DFT results

amorphous InGaZnO4 with a low mass density of 5.53 g cm⁻³, O atom (bonded to 2 In and 2 Ga; to 3 In and 1 Ga without the defect; 3.01 Å from the defect) at an O vacancy holding one H (charge -1; as H on metal; the missing O was bonded to 2 In, 1 Ga and 1 Zn; nearest metals Zn at 1.6 Å, In at 2.0 Å, In at 2.7 Å, Ga at 3.3 Å and Zn at 3.4 Å); HSE06 on r2SCAN geometries (remark: such values missed their lab check; a learned potential made the glass; metals trap two of the electrons, and in HSE06 such forms are almost never as stable as charge +1; includes a lasting rearrangement of the glass); C_Q (e²qQ/h) of ¹⁷O -3.95 MHz